Calculated properties

compound & space group & system & theory & remark & CBM depth below vacuum [eV] \\
\hline
Pb3SnSe2Te2 & Cm & (010) surface, 8.8 Å film & HSE06 hybrid DFT & - & 3.53 \\
In2S3 (indium sulphide) & P21/m & (100) facet, 12.4 Å slab & TASK & - & 5.45 \\
GaPbIO6 & P312 & (11-20) surface, 10.3 Å film & r2SCAN meta-GGA & - & 4.98 \\
Zn3Be2Se5 (11-20) surface & R3m & 7.7 Å slab & DFT-LDA & - & 3.84 \\
SiBiTe3 & R-3 & 2D sheet, 2-layer slab & DFT-LDA & - & 4.09 \\
ordered Hg0.6Zn0.4Te (100) surface & C2 & 5.0 Å slab & vdW-DF3-opt2 & - & 3.56 \\
ordered Cd0.8Hg0.2Se0.4Te0.6 (010) surface & R3m & 4.5 Å slab & DFT (PBEsol) & - & 3.63 \\
Pb2HgS3 & C2/m & (100) surface, 12.0 Å film & r2SCAN meta-GGA & - & 3.35 \\
AuGaS2 & Cc & (010) surface, 4.2 Å film & EV93 & - & 3.21 \\
Cd3Se2Te & Cc & (010) surface, 3.8 Å film & DFT (PBEsol) & - & 3.79 \\
MgV2O6 & C2/c & (001) surface, 10.8 Å film & PBEsol+U & - & 5.06 \\
ordered In0.75Ga0.25Se0.75S0.25 & Pm & 2D sheet, 1 layer thick & rVV10 & doubtful & 4.70 \\
RbKCaH4 & I4mm & (100) surface, 11.0 Å film & DFT-LDA & - & 1.18 \\
UNa2O3 (010) surface & C2/m & 5.1 Å slab & HSE06 hybrid DFT & - & 1.85 \\
InAl2P2As & P63mc & (10-10) surface, 3.5 Å film & DFT (PBEsol) & - & 3.28 \\
HfIn2Cl2Br4 (001) surface & C2/m & 6.0 Å slab & DFT (PBEsol) & - & 3.77 \\
Sn2Pb5S7 (010) surface & P-1 & 13.0 Å slab & SOGGA & - & 3.53 \\
Sn2PtS4Se2 & - & neutral Se vacancy (next to 1 Pt and 2 Sn) in a sheet, 27-atom cell & DFT (PBEsol) & doubtful & 4.95 \\
AuSrAs (11-20) surface & P-6m2 & 4.4 Å slab & HSE12s & doubtful: this k-mesh is coarse for a metal & 2.85 \\
CdNaRbO2 (001) surface & C2/c & 4.8 Å slab & r2SCAN meta-GGA & - & 1.31 \\
ordered Hf0.5Zr0.5SnS4 (100) surface & I-4m2 & 8.3 Å slab & r²SCAN+D3(BJ)-ATM & - & 5.36 \\
CdBa2P2 (100) surface & Cmc21 & 4.4 Å slab & DFT (PBEsol) & - & 1.41 \\
InZnPS (11-20) surface & R3m & 16.0 Å slab & DFT-LDA & - & 4.39 \\
SnCdK2S4 (100) surface & I-4 & 10.9 Å slab & r2SCAN meta-GGA & - & 3.75 \\